According to r2SCAN+rVV10, cubic Hf₃SiO₈ in P-43m has a bulk modulus of 258 GPa.
At the r2SCAN+rVV10 level, trigonal Mo₂ScKO₈ in P-3m1 shows a bulk modulus of 42 GPa.
At the r2SCAN+rVV10 level, KCdAs in P4/nmm shows a bulk modulus of 33 GPa.
According to DFT (r2SCAN), rhombohedral VNb₂C₂ in R3m has a bulk modulus of 245 GPa.
According to DFT (r2SCAN), Hg4SeS3 in R3m has a bulk modulus of 56 GPa.
At the DFT (LDA) level, La2SiP in Cmcm shows a bulk modulus of 77 GPa.
According to r2SCAN+rVV10, hexagonal Co₃ZrB₂ in P6/mmm has a bulk modulus of 268 GPa.
According to DFT (r2SCAN), orthorhombic PtHf₂N in Cmcm has a bulk modulus of 220 GPa.